First-principles data

Cu atom dissolved interstitially in amorphous W39Si23N38, initially placed in the largest voids and relaxed, averaged over sites by r2SCAN (remark: a learned potential made the glass) → Bader charge of Cu (at the easiest hop's saddle) 0.36 e, Bader volume of Cu (at the easiest hop's saddle) 12.9 Å³, magnetic moment of Cu (at the easiest hop's saddle) 0.0 μB, distance from Cu to its nearest atom (at the easiest hop's saddle) 1.96 Å
single Ca vacancy at the Ca-terminated CaSi(010) surface (CrB type), bulk-truncated surface, most stable termination by RPBE + transition-state theory with r2SCAN vibrations (remark: the same calculation in r2SCAN missed its lab check on pure metals' adatoms; uses lower magnetic states in which it wasn't relaxed) → log10 of the defect's own diffusion coefficient in cm²/s at 300 °C (along [001]) -12.5, log10 of the surface mass-transport diffusivity δD in cm³/s at 100 °C (along [001], stoichiometric crystal) -35.5, log10 of the surface mass-transport diffusivity δD in cm³/s at 300 °C (along [001], stoichiometric crystal) -26.4, log10 of the surface mass-transport diffusivity δD in cm³/s at 400 °C (along [001], stoichiometric crystal) -23.8
monoclinic ZrO2(-111), hydroxylated (4.5 bridging OH per nm²), reaction O-H* + MoO2Cl2 → O-MoO2Cl* + HCl at a full inhibitor layer of aniline (bound by aniline + OH* → C6H6N* + H2O; 2.3 per nm²), less one molecule per cell,, in-plane cell area 1.33 nm² by HSE06-D3(BJ)//r2SCAN+rVV10 (remark: not checked against measurements) → reaction energy (from the separated reactants to the separated products) -1.00 eV
perovskite-phase NaTaO3, P21/m phase, (001) film, biaxial strain of +1% by r2SCAN+rVV10 (remark: not checked against measurements) → strain energy relative to the stress-free cell 12.2 meV per formula unit, mean in-plane stress (positive if tensile) 3.3 GPa
AlN (0001) face with adsorbed fluorine (F/top-layer Al atomic ratio = 0.75), surface Al atom (bonded to F and 3 N; 1.7 Å below the adsorbate-free surface's top heavy atom; one of 2 alike) beside intact adsorbed HfCl4, adsorbed at an areal density of 1.00/nm² by PBEsol ΔSCF on r2SCAN+rVV10 geometries (remark: its lab check passed, but had no case like this; the slab has an unscreened polarization field; the slab's own field lowers the top's lines by roughly 0.55 eV against the substrate's; a bond of the surface opens) → core-level Al 2p3/2 binding-energy shift (relative to the substrate's own line) -0.32 eV
CaIrSn2 [Cmcm], r2SCAN structure, axes a < c < b by r2SCAN → mean Fermi velocity 6.71 ×10⁵ m/s
[Fe(NO3)(H2O)5]²⁺ in aqueous solution, pentagonal bipyramidal, sextet, ligand bound by 2 O; ligand, in any protonation state: nitrate by ωB97M-V/SMD//B3LYP-D4 with no outer waters → HOMO energy -11.530 eV, LUMO energy (may be a diffuse state) -2.338 eV, continuum solvation energy -987.9 kJ/mol, dipole moment (about the center of mass) 19.76 D
monolayer α-In2Se3 (tetrahedral side up) atop monolayer α-In2Se3 (tetrahedral side down) in the AbBcA BaCcB arrangement, stacking written from the bottom layer up, anion sites capitalized by rev-vdW-DF2 with spin-orbit coupling (remark: not checked against measurements; a layer's own planes slip at some shifts, so it may keep its form only by symmetry) → mean electrostatic potential at the upper layer's atoms minus the lower's 33.0 mV
free-standing α-Al2O3(11-20) slab (corundum, R-3c) with 6 cation layers, reference cell for hkl: 4.8 × 4.8 × 13.0 Å, adsorbate loading per face: 1 H2O per 36 Å² by r2SCAN+rVV10 (remark: not checked against measurements) → mean bond length of O bound to 3 cations (at the surface) 1.84 Å, mean Bader charge of O bound to 3 cations (at the surface) -1.65 e, mean bond length of O bound to 4 cations (at the surface) 1.93 Å, mean Bader charge of O bound to 4 cations (at the surface) -1.68 e, mean bond length of OH bound to 2 cations (at the surface) 1.87 Å, mean Bader charge of OH bound to 2 cations (at the surface) -0.85 e
Al0.83Sc0.17N with 33.3% cation-site Ga doping in the layered-hexagonal (h-BN-type) phase, layers held planar, zero stress, one Al24Ga16Sc8N48 special quasirandom structure (SQS) by PBEsol (remark: not checked against measurements) → energy relative to the wurtzite phase 216.1 meV per formula unit
(001)-oriented polar orthorhombic Hf0.5Zr0.5O2 film (space group Pca2_1) between two short-circuited NbN(110) electrodes, 8 cation layers, ordered alloy, rock-salt NbN strained to match the film, abrupt interfaces, single domain, polarization referenced to cubic fluorite by PBEsol with a finer k-mesh on r2SCAN+rVV10 geometries (remark: the same calculation in HSE06 missed its lab check) → electron barrier (interface that the polarization points away from) 1.57 eV, electron barrier (interface that the polarization points toward) 0.33 eV, hole barrier (interface that the polarization points away from) 2.46 eV, hole barrier (interface that the polarization points toward) 3.70 eV
oxygen vacancy near the Al2O3/Si(001) interface, 4.3 Å into the amorphous Al2O3 from interface 1, the upper (001) face of Si against Al2O3, at a site bonded to 3 Al, Fermi level at the VBM of Si, against O2 molecules by r2SCAN (remark: one site in one model; includes a wider rearrangement of the stack; not converged with the cell's size; a lower structure may be missing; not checked against measurements) → formation energy (charge +2) 4.24 eV